Computed values

[transition-state theory on r2SCAN+rVV10] methylated amorphous SiO2 (a model of SiOCH), with 2.8 Si-CH3 and 1.4 OH per nm², reaction O-H* + Ru(EtCp)(dmpd) → O-Ru(dmpd)* + EtCpH (Ru(EtCp)(dmpd) = (2,4-dimethylpentadienyl)(ethylcyclopentadienyl)ruthenium), 1.45 nm² cell, gas at 10 Pa (remark: this method missed its lab check on sticking probabilities; one patch of a glass that a learned potential made; the product can fall back, so it assumes a further step that takes 1 s; the slab may have a lower form; with estimated vibrations): log10 of the net rate per site in s⁻¹, ignoring competing reactions (150 °C) = -17.4, log10 of the net rate per site in s⁻¹, ignoring competing reactions (250 °C) = -16.8, log10 of the net rate per site in s⁻¹, ignoring competing reactions (350 °C) = -14.6, log10 of the net rate per site in s⁻¹, ignoring competing reactions (450 °C) = -12.6